At the DFT-r2SCAN level, AgAu6Zn5 [Cmmm] shows a plasma energy of 8.34 eV, a root mean square (RMS) electron velocity on the Fermi surface of 13.4 ×10⁵ m/s, a ρ_0 × λ of 9.73 ×10⁻¹⁶ Ω m², a minimum plasma frequency of 7.92 eV, a Drude plasma energy (maximum over directions) of 8.57 eV and a product of bulk resistivity and mean free path (ρ_0λ) along the optimal axis of 9.27 ×10⁻¹⁶ Ω m².
At the DFT-r2SCAN level, triclinic RbF4 [P1] shows a modulus of elasticity in shear of 5.6 GPa, a Young's modulus of 14.8 GPa, a Poisson's ratio ν of 0.33, a density ρ of 2.98 g/cc, a modulus of hydrostatic compression of 14.4 GPa and a universal anisotropy index A^U of 2.8.
According to r2SCAN+rVV10, Y3PTe2 [C2/m] has a modulus of elasticity in shear of 44.1 GPa, a Young's modulus of 110 GPa, a Poisson's ratio ν of 0.25, a density ρ of 5.71 g/cc, a modulus of hydrostatic compression of 72.9 GPa and a universal anisotropy index A^U of 1.1.
At the r2SCAN+rVV10 level, monoclinic C14H16O2 [P21] shows an E above hull of 150 meV atom⁻¹, an atomisation energy per atom of 4.89 eV per atom and a density ρ of 1.39 g/cc.
At the r2SCAN+U level, rhombohedral CaMnTi8(PO4)12 [R-3] shows an O 2p electron count per atom (filled states) of 5.0 and a centre of gravity of the occupied O 2p states with respect to the top of the valence band of -3.13 eV.
According to DFT-HSE06, monoclinic Ag2PbAuBr8 [P2/m] has a maximum absolute local magnetic moment on Br (atomic-sphere integration) of 0.19 μ_B and a maximum absolute local magnetic moment on Ag (atomic-sphere integration) of 0.14 μ_B.
At the DFT-r2SCAN level, Rb2Pt3ZrS6 [Fmmm] shows a cohesive energy E_c including the spin-orbit interaction of 4.52 eV per atom.
According to DFT-r2SCAN, tetragonal BaAu2Ge2 [P4/nmm] has a worst-axis ρ_0λ of 36.8 ×10⁻¹⁶ Ω m².
According to DFT-r2SCAN, rhombohedral ordered Sc2Mg0.5Zn0.5Al [R-3m] has a principal EFG component V_zz at the Mg site of -0.31 ×10²¹ V/m², an asymmetry parameter of the electric field gradient at Mg of 0.00, an absolute value of eQV_zz/h at the magnesium nucleus of 1.48 MHz, a highest nuclear quadrupole resonance frequency of magnesium of 0.445 MHz, a principal EFG component V_zz at the Zn site of 0.75 ×10²¹ V/m² and an asymmetry parameter of the electric field gradient at Zn of 0.00.
According to r2SCAN+U, cubic CaNpF6 [Fm-3m] has an E_form of -4.03 eV per atom.
According to DFT-r2SCAN, monoclinic Ti4Co2Al5 [P2/m] has a worst-axis ρ_0λ of 57.1 ×10⁻¹⁶ Ω m².
At the DFT-r2SCAN level, tetragonal BaHfIr [P4/nmm] shows a plasma energy of 2.49 eV, a root mean square (RMS) electron velocity on the Fermi surface of 3.19 ×10⁵ m/s, a ρ_0 × λ of 26.5 ×10⁻¹⁶ Ω m², a minimum plasma frequency of 1.37 eV, a Drude plasma energy (maximum over directions) of 2.90 eV and a product of bulk resistivity and mean free path (ρ_0λ) along the optimal axis of 19.5 ×10⁻¹⁶ Ω m².
At the DFT-r2SCAN level, Ba2CaPt7Al2 [R-3m] shows a modulus of elasticity in shear of 45.6 GPa, a Young's modulus of 121 GPa, a Poisson's ratio ν of 0.33, a density ρ of 12.2 g/cc, a modulus of hydrostatic compression of 116 GPa and a universal anisotropy index A^U of 0.27.
At the r2SCAN shifted to the HSE06 gap level, monoclinic Ba2Si3O8 [P21/c] shows a direct absorption onset at α = 1 μm⁻¹ of 6.93 eV, a calculated offset of the absorption onset above the band gap of 0.63 eV, a direct absorption onset at α = 10 μm⁻¹ of 7.81 eV, an α at 589 nm (direct transitions only) of 0.00 per μm and a η_max of an ideal 0.5 μm thick solar cell (direct transitions only) of 0.0 %.
According to DFT-r2SCAN, Cu4Ag3 [I4/mmm] has an average Bader volume per Cu atom of 11.8 Å^3 and an average Bader volume per Ag atom of 16.8 Å^3.
At the DFT-HSE06 level, monoclinic NaCrTi2O6 [C2/c] shows a calculated energy gap of 4.19 eV.
At the DFT-HSE06 level, C12H14CoN4O6 [P-1] shows a calculated energy gap of 3.17 eV.
According to DFT-r2SCAN, rhombohedral CaAg2Au9 [R-3m] has an Ag 4d electron count per atom (filled states) of 9.9, a normalized first moment of the occupied Ag 4d projected density of states about E_F of -4.17 eV, an Au 5d electron count per atom (filled states) of 9.8 and a normalized first moment of the occupied Au 5d projected density of states about E_F of -4.54 eV.
According to r2SCAN+U, rhombohedral Cs2LiV3F12 [R-3] has a saturation magnetic polarisation J_s of 0.25 T.
According to DFT-r2SCAN, S-MgCuAl2 has a reflectance at 450 nm of 71 %, a reflectance at 550 nm of 64 %, a reflectance at 633 nm of 65 % and a reflectance at 650 nm of 65 %.
At the DFT-r2SCAN level, monoclinic LiSr2Fe2N3 [C2/c] shows a modulus of elasticity in shear of 44.1 GPa, a Young's modulus of 111 GPa, a Poisson's ratio ν of 0.26, a density ρ of 4.56 g/cc, a modulus of hydrostatic compression of 77.6 GPa and a universal anisotropy index A^U of 0.73.
At the r2SCAN+rVV10 level, orthorhombic KZnNpS3 [Cmcm] shows a valence-band effective DOS at room temperature of 1e+20 cm^-3, a valence-band separation E_v1 − E_v2 within the VBM spin channel of 0.00 eV and an energy spacing ΔE between the α- and β-spin valence-band tops of 2.29 eV.
At the r2SCAN shifted to the HSE06 gap+SOC level, monoclinic Tl2Ca3Br8 [C2/m] shows a long-wavelength refractive index of 1.84, an optical permittivity ε_opt of 3.40, an optical constant n at 589 nm of 1.90, a birefringence Δn at long wavelengths of 0.035, a birefringence Δn at 589 nm of 0.042 and an Abbe number of 22.
At the DFT-r2SCAN level, cubic IrPdCuSn [F-43m] shows an average Bader volume per Ir atom of 19.3 Å^3, an average Bader volume per Pd atom of 15.9 Å^3, an average Bader volume per Cu atom of 11.1 Å^3 and an average Bader volume per Sn atom of 14.3 Å^3.
According to DFT-r2SCAN, monoclinic YB12H12 [C2/c] has a net magnetic moment μ of 0.00 μ_B/atom.
At the DFT-r2SCAN level, triclinic La2As4O9 [P-1] shows an E above hull of 4 meV atom⁻¹, an atomisation energy per atom of 5.22 eV per atom and a density ρ of 4.83 g/cc.
At the DFT-r2SCAN level, Y2Pd3GaAl4 [P-4m2] shows an average partial charge on yttrium by Bader partitioning of 1.74 e, an average partial charge on palladium by Bader partitioning of -2.64 e, an average partial charge on gallium by Bader partitioning of -1.15 e and an average partial charge on aluminum by Bader partitioning of 1.40 e.
At the DFT-r2SCAN level, orthorhombic MnCoPt3 [Cmcm] shows an E_form of -0.39 eV per atom.
At the DFT-r2SCAN level, tetragonal La2Ir5P2 [P4/mmm] shows a V/N of 17.6 Å³ per atom.
At the DFT-HSE06 level, NaLiIn2Cl4 [P1] shows a calculated lowest direct bandgap of 1.86 eV and a calculated E_gap with SO coupling of 1.84 eV.
At the DFT-r2SCAN level, cubic Fr2RbPbF6 [Fm-3m] shows an average partial charge on francium by Bader partitioning of 0.94 e, an average partial charge on rubidium by Bader partitioning of 0.90 e, an average partial charge on lead by Bader partitioning of 1.95 e and an average partial charge on fluorine by Bader partitioning of -0.79 e.
According to r2SCAN+rVV10, 6H-PbI2 [P3m1] has a modulus of elasticity in shear of 6.9 GPa, a Young's modulus of 17.8 GPa, a Poisson's ratio ν of 0.29, a density ρ of 6.02 g/cc, a modulus of hydrostatic compression of 14.2 GPa and a universal anisotropy index A^U of 0.18. Experimentally, PbI2 (CdI2 type, P-3m1) has a shear modulus of 6.59 GPa (298 K, Hill average of single-crystal elastic constants, Brillouin scattering) and a Poisson's ratio of 0.313 (298 K, Hill average of single-crystal elastic constants, Brillouin scattering). Experimentally, PbI2 (P-3m1) has a bulk modulus of 15.3 GPa. Experimentally, PbI2 (hexagonal, P-3m1) has a density of 6.18 g/cm³.